Computed values

CoAg (space group P6₃/mmc, no. 194) (NSP calculation) was studied in SCAN (remark: doubtful), where its DOS within ~0.4 eV of E_F equals 1.927 states/eV per atom. Within PBE, Au₂CuSn₃ (space group P6₃/mcm, no. 193) ((0001)-plane biaxial strain: +3%) is found to have a DOS within ~0.4 eV of E_F of 0.401 states/eV per atom, a total energy per atom referenced to zero strain of 16.60 meV atom⁻¹ and a half-trace of the in-plane stress tensor (compression negative) of 3.515 GPa. CuNiSe₂ (space group P3m1, no. 156) (biaxially strained by +2% in the (0001) plane, cell otherwise fixed) was studied in r²SCAN, where its DOS within ~0.4 eV of E_F equals 0.572 states/eV per atom, its total energy per atom referenced to zero strain equals 8.440 meV atom⁻¹ and its half-trace of the in-plane stress tensor (compression negative) equals 3.707 GPa. Within PBE+D3(BJ), P (space group Cmce) is found to have a DOS within ~0.4 eV of E_F of 0.082 states/eV per atom and an ω_max(Γ) of the simulation cell of 461.7 cm⁻¹.